With scalar-relativistic r2SCAN, we obtain for an isolated system of one neutral iron atom and one neutral copper atom (energetically most favorable electronic state identified) a highest occupied molecular orbital energy at a separation of 1.2 Å of -3.99 eV, a highest occupied molecular orbital energy at a separation of 1.3 Å of -3.85 eV, a highest occupied molecular orbital energy at a separation of 1.4 Å of -3.94 eV, a highest occupied molecular orbital energy at a separation of 1.5 Å of -4.00 eV, a highest occupied molecular orbital energy at a separation of 1.6 Å of -4.05 eV and a highest occupied molecular orbital energy at a separation of 1.8 Å of -4.16 eV. Calculations on an isolated system of one neutral calcium atom and one neutral gold atom (energetically most favorable electronic state identified) with scalar-relativistic r2SCAN yield a highest occupied molecular orbital energy at a separation of 0.7 Å of -2.83 eV, a highest occupied molecular orbital energy at a separation of 0.8 Å of -2.66 eV, a highest occupied molecular orbital energy at a separation of 0.9 Å of -2.72 eV, a highest occupied molecular orbital energy at a separation of 1 Å of -2.82 eV, a highest occupied molecular orbital energy at a separation of 1.1 Å of -2.85 eV and a highest occupied molecular orbital energy at a separation of 1.2 Å of -2.82 eV. Calculations on an isolated system of one neutral helium atom and one neutral vanadium atom (energetically most favorable electronic state identified) with scalar-relativistic r2SCAN yield a highest occupied molecular orbital energy at a separation of 1.2 Å of -2.54 eV, a highest occupied molecular orbital energy at a separation of 1.3 Å of -2.61 eV, a highest occupied molecular orbital energy at a separation of 1.4 Å of -2.66 eV, a highest occupied molecular orbital energy at a separation of 1.5 Å of -2.70 eV, a highest occupied molecular orbital energy at a separation of 1.6 Å of -2.73 eV and a highest occupied molecular orbital energy at a separation of 1.8 Å of -2.78 eV. Calculations on an isolated pair of neutral Nb and Sn atoms (lowest electronic state found) with scalar-relativistic r2SCAN yield a highest occupied molecular orbital energy at a separation of 1.4 Å of -4.36 eV, a highest occupied molecular orbital energy at a separation of 1.5 Å of -4.36 eV, a highest occupied molecular orbital energy at a separation of 1.6 Å of -4.16 eV, a highest occupied molecular orbital energy at a separation of 1.8 Å of -4.25 eV, a highest occupied molecular orbital energy at a separation of 2 Å of -4.58 eV and a highest occupied molecular orbital energy at a separation of 2.2 Å of -4.47 eV. With scalar-relativistic r2SCAN, we obtain for an isolated system of one neutral sodium atom and one neutral iridium atom (energetically most favorable electronic state identified) a highest occupied molecular orbital energy at a separation of 2 Å of -4.27 eV and a highest occupied molecular orbital energy at a separation of 2.2 Å of -3.96 eV. Calculations on an isolated neutral Ne–Ne atom pair (energetically most favorable electronic state identified) with scalar-relativistic r2SCAN yield a highest occupied molecular orbital energy at a separation of 0.8 Å of -3.78 eV, a highest occupied molecular orbital energy at a separation of 0.9 Å of -2.93 eV, a highest occupied molecular orbital energy at a separation of 1 Å of -2.69 eV, a highest occupied molecular orbital energy at a separation of 1.1 Å of -2.37 eV, a highest occupied molecular orbital energy at a separation of 1.2 Å of -4.50 eV and a highest occupied molecular orbital energy at a separation of 1.3 Å of -6.70 eV. With scalar-relativistic r2SCAN, we obtain for an isolated system of one neutral strontium atom and one neutral indium atom (energetically most favorable electronic state identified) a highest occupied molecular orbital energy at a separation of 0.7 Å of -3.24 eV, a highest occupied molecular orbital energy at a separation of 0.8 Å of -3.07 eV, a highest occupied molecular orbital energy at a separation of 0.9 Å of -3.03 eV, a highest occupied molecular orbital energy at a separation of 1 Å of -3.04 eV, a highest occupied molecular orbital energy at a separation of 1.1 Å of -3.01 eV and a highest occupied molecular orbital energy at a separation of 1.2 Å of -2.96 eV. With scalar-relativistic r2SCAN, we obtain for an isolated system of one neutral rhodium atom and one neutral silver atom (energetically most favorable electronic state identified) a highest occupied molecular orbital energy at a separation of 0.35 Å of -5.31 eV, a highest occupied molecular orbital energy at a separation of 0.4 Å of -5.14 eV, a highest occupied molecular orbital energy at a separation of 0.45 Å of -4.44 eV, a highest occupied molecular orbital energy at a separation of 0.5 Å of -5.39 eV, a highest occupied molecular orbital energy at a separation of 0.6 Å of -5.45 eV and a highest occupied molecular orbital energy at a separation of 0.7 Å of -4.90 eV. With scalar-relativistic r2SCAN, we obtain for an isolated system of one neutral beryllium atom and one neutral nickel atom (energetically most favorable electronic state identified) a highest occupied molecular orbital energy at a separation of 0.8 Å of -4.09 eV, a highest occupied molecular orbital energy at a separation of 0.9 Å of -4.56 eV, a highest occupied molecular orbital energy at a separation of 1 Å of -5.05 eV, a highest occupied molecular orbital energy at a separation of 1.1 Å of -5.22 eV, a highest occupied molecular orbital energy at a separation of 1.2 Å of -4.75 eV and a highest occupied molecular orbital energy at a separation of 1.3 Å of -4.39 eV. Calculations on an isolated system of one neutral lithium atom and one neutral nickel atom (energetically most favorable electronic state identified) with scalar-relativistic r2SCAN yield a highest occupied molecular orbital energy at a separation of 0.7 Å of -3.52 eV, a highest occupied molecular orbital energy at a separation of 0.8 Å of -3.59 eV, a highest occupied molecular orbital energy at a separation of 0.9 Å of -3.74 eV, a highest occupied molecular orbital energy at a separation of 1 Å of -3.94 eV, a highest occupied molecular orbital energy at a separation of 1.1 Å of -4.15 eV and a highest occupied molecular orbital energy at a separation of 1.2 Å of -4.22 eV. With scalar-relativistic r2SCAN, we obtain for an isolated system of one neutral beryllium atom and one neutral antimony atom (energetically most favorable electronic state identified) a highest occupied molecular orbital energy at a separation of 0.9 Å of -6.87 eV, a highest occupied molecular orbital energy at a separation of 1 Å of -6.73 eV, a highest occupied molecular orbital energy at a separation of 1.1 Å of -6.59 eV, a highest occupied molecular orbital energy at a separation of 1.2 Å of -6.33 eV, a highest occupied molecular orbital energy at a separation of 1.3 Å of -6.03 eV and a highest occupied molecular orbital energy at a separation of 1.4 Å of -5.75 eV. Calculations on an isolated pair of neutral K and I atoms (lowest electronic state found) with scalar-relativistic r2SCAN yield a highest occupied molecular orbital energy at a separation of 1.2 Å of -3.00 eV, a highest occupied molecular orbital energy at a separation of 1.3 Å of -2.55 eV, a highest occupied molecular orbital energy at a separation of 1.4 Å of -3.20 eV, a highest occupied molecular orbital energy at a separation of 1.5 Å of -3.25 eV, a highest occupied molecular orbital energy at a separation of 1.6 Å of -3.24 eV and a highest occupied molecular orbital energy at a separation of 1.8 Å of -3.35 eV. With scalar-relativistic r2SCAN, we obtain for an isolated pair of neutral Kr and Os atoms (lowest electronic state found) a highest occupied molecular orbital energy at a separation of 2.4 Å of -4.42 eV, a highest occupied molecular orbital energy at a separation of 2.6 Å of -4.41 eV, a highest occupied molecular orbital energy at a separation of 2.8 Å of -4.49 eV, a highest occupied molecular orbital energy at a separation of 3 Å of -4.60 eV and a highest occupied molecular orbital energy at a separation of 3.25 Å of -4.74 eV. With scalar-relativistic r2SCAN, we obtain for an isolated system of one neutral bromine atom and one neutral iridium atom (energetically most favorable electronic state identified) a highest occupied molecular orbital energy at a separation of 0.8 Å of -5.87 eV, a highest occupied molecular orbital energy at a separation of 0.9 Å of -5.77 eV, a highest occupied molecular orbital energy at a separation of 1 Å of -4.96 eV, a highest occupied molecular orbital energy at a separation of 1.1 Å of -5.46 eV, a highest occupied molecular orbital energy at a separation of 1.2 Å of -5.26 eV and a highest occupied molecular orbital energy at a separation of 1.3 Å of -5.17 eV. With scalar-relativistic r2SCAN, we obtain for an isolated system of one neutral nitrogen atom and one neutral manganese atom (energetically most favorable electronic state identified) a highest occupied molecular orbital energy at a separation of 0.125 Å of -3.85 eV, a highest occupied molecular orbital energy at a separation of 0.15 Å of -3.79 eV, a highest occupied molecular orbital energy at a separation of 0.2 Å of -3.71 eV, a highest occupied molecular orbital energy at a separation of 0.25 Å of -3.80 eV, a highest occupied molecular orbital energy at a separation of 0.3 Å of -3.91 eV and a highest occupied molecular orbital energy at a separation of 0.35 Å of -3.96 eV. Calculations on an isolated system of one neutral indium atom and one neutral iridium atom (energetically most favorable electronic state identified) with scalar-relativistic r2SCAN yield a highest occupied molecular orbital energy at a separation of 0.9 Å of -6.41 eV, a highest occupied molecular orbital energy at a separation of 1 Å of -6.20 eV, a highest occupied molecular orbital energy at a separation of 1.1 Å of -5.67 eV, a highest occupied molecular orbital energy at a separation of 1.2 Å of -5.28 eV, a highest occupied molecular orbital energy at a separation of 1.3 Å of -5.07 eV and a highest occupied molecular orbital energy at a separation of 1.4 Å of -4.93 eV.